r2SCAN+U+rVV10 run on SrNi2(AsO4)2 (R-3, No. 148) finished: shear modulus = 50 GPa, Young modulus = 125 GPa
DFT (r2SCAN) run on LaGd7Nb8O32 (C2, No. 5) finished: shear modulus = 57 GPa, Young modulus = 150 GPa
DFT (r2SCAN) run on MgIrIn4 (I4/mcm, No. 140) finished: shear modulus = 26 GPa, Young modulus = 71 GPa
r2SCAN+rVV10 run on Sc5Sb2 (Cmcm, No. 63) finished: shear modulus = 45 GPa, Young modulus = 113 GPa
DFT (r2SCAN) run on Cd2OTe (I-42d) finished: shear modulus = 15 GPa, Young modulus = 41 GPa
DFT (r2SCAN) run on InGa3O6 (P-1, No. 2) finished: shear modulus = 70 GPa, Young modulus = 184 GPa
DFT (r2SCAN) run on Fe2Co2Al (I4/mmm, No. 139) finished: shear modulus = 116 GPa, Young modulus = 287 GPa
r2SCAN+U+rVV10 run on spinel MnRh2O4 finished: shear modulus = 48 GPa, Young modulus = 134 GPa
DFT (r2SCAN) run on LuZr2N3 (P-3m1, No. 164) finished: shear modulus = 164 GPa, Young modulus = 400 GPa
r2SCAN+rVV10 run on Sn4Se4Br (I4/m, No. 87) finished: shear modulus = 15 GPa, Young modulus = 38 GPa
r2SCAN+rVV10 run on Pd4AuIn (C2/m, No. 12) finished: shear modulus = 49 GPa, Young modulus = 134 GPa
DFT (r2SCAN) run on Mg3HgTe4 (I-42m, No. 121) finished: shear modulus = 14 GPa, Young modulus = 36 GPa